tetragonal AlCuOTe (P4/nmm)
functional: PBEsol
volume: 15.2 Å³/atom

triclinic CdGa2N2O4Zn3 (P1), +1.5% uniaxial strain along [100]
functional: PET-MAD-S 1.6 (machine-learned potential)
volume: 12.4 Å³/atom

orthorhombic magnesium yttrium selenide (MgY2Se4) (Aem2)
functional: PET-MAD-S 1.6+D3(BJ) (machine-learned potential)
volume: 31.6 Å³/atom

tetragonal indium scandium aluminum nitride (In2ScAl2N5) (I-4m2)
functional: r2SCAN
volume: 13.2 Å³/atom

cubic scandium copper oxide (ScCu7O12) (Im-3), +1.5% biaxial strain in the (110) plane
functional: SevenNet-l3i5 (machine-learned potential)
volume: 9.8 Å³/atom

orthorhombic As3Ga2In3P2 (Imm2)
functional: PET-OMat-S (machine-learned potential)
volume: 26.0 Å³/atom

trigonal AlIn3P2Sb2 (P3m1), +0.5% biaxial strain in the (10-10) plane
functional: r2SCAN
volume: 29.0 Å³/atom

orthorhombic Cr-Cu compound CrCu5 (Cmmm)
functional: MACE-MPA-0 (machine-learned potential)
volume: 12.6 Å³/atom

SrCaZr2O6 (P4/mmm)
functional: r2SCAN
volume: 14.1 Å³/atom

orthorhombic Rh-Ni-Pt compound Rh6NiPt (Cmmm)
functional: HSE03
remark: doubtful
volume: 13.6 Å³/atom

trigonal CaCl6CsSb (P312), +1% biaxial strain in the (0001) plane
functional: optB88-vdW
volume: 35.0 Å³/atom

monoclinic Ge2HfSi2Ta3 (Pm)
functional: rev-vdW-DF2
volume: 16.5 Å³/atom